First-principles data

[MACE-MPA-0 (machine-learned potential)] tin dioxide (#122): elastic constant C44 = 9.91 GPa, Poisson's ratio (Hill average) = 0.316, longitudinal speed of sound in a polycrystal = 3.083 km/s, transverse speed of sound in a polycrystal = 1.600 km/s, elastic Debye temperature = 187.7 K [experiment: SnO2 (P42/mnm): Poisson's ratio 0.29 (298 K), Debye temperature 570 K; SnO2 (cassiterite, P42/mnm): longitudinal speed of sound 6.95 km/s (mean value for mineral), transverse speed of sound 3.4 km/s]